Calculated properties

formula  space group  system  theory  remark  result
Ni$_{4}$Cu$_{3}$Zn  I4/mmm, no. 139  Al$_{Zn}$ center, 1 out of 4  HSE06 hybrid DFT  -  N(E) within ~0.4 eV of E$_{F}$ 0.345 states/eV per atom
Sr$_{2}$TeBr$_{2}$  R$\bar{3}$m, no. 166  two-dimensional (2D) nanosheet, thickness of 3 layers  r2SCAN+D3(BJ)  -  electron affinity 2.9 eV
Sc2Cu4Al5Ga  Cmmm  -  optB86b-vdW  doubtful: it includes the strain energy of another functional's geometry  enthalpy of formation -0.3 eV atom⁻¹
Ag$_{5}$Pb$_{2}$O$_{6}$  P$\bar{3}$1m, no. 162  -  r2SCAN meta-GGA  -  N(E) within ~0.4 eV of E$_{F}$ 0.102 states/eV per atom